First-principles data

r²SCAN molecular dynamics gives a recoiling W atom in WS2 (2H polytype, bonded to 6 S, 150-atom cell at 0 K, at r2SCAN+rVV10's lattice, kicked about 3° off [0001], 48° from pointing at a bonded neighbour, on a line that passes 0.2 Å from the S atom 4.7 Å ahead) a highest kinetic energy reached by any atom except the primary knock-on atom after a recoil of 6.91 eV of 0.6 eV, a highest kinetic energy reached by any atom except the primary knock-on atom after a recoil of 11.9 eV of 1.0 eV, a highest kinetic energy reached by any atom except the primary knock-on atom after a recoil of 14.3 eV of 2.7 eV, a highest kinetic energy reached by any atom except the primary knock-on atom after a recoil of 15.7 eV of 1.3 eV and a highest kinetic energy reached by any atom except the primary knock-on atom after a recoil of 17.2 eV of 1.4 eV. r²SCAN molecular dynamics gives a recoiling O atom in HfO2 (monoclinic baddeleyite structure, axes a < b < c, β = 99°, bonded to 3 Hf, 192-atom cell at 0 K, kicked along [-0.48 0.21 1], 46° from pointing at a bonded neighbour, on a line that passes 1.1 Å from the O atom 2.5 Å ahead) a highest kinetic energy reached by any atom except the primary knock-on atom after a recoil of 11.9 eV of 1.5 eV, a highest kinetic energy reached by any atom except the primary knock-on atom after a recoil of 14.3 eV of 1.8 eV, a highest kinetic energy reached by any atom except the primary knock-on atom after a recoil of 17.2 eV of 2.1 eV, a highest kinetic energy reached by any atom except the primary knock-on atom after a recoil of 20.6 eV of 3.0 eV, a highest kinetic energy reached by any atom except the primary knock-on atom after a recoil of 24.8 eV of 3.7 eV and a highest kinetic energy reached by any atom except the primary knock-on atom after a recoil of 29.7 eV of 2.8 eV.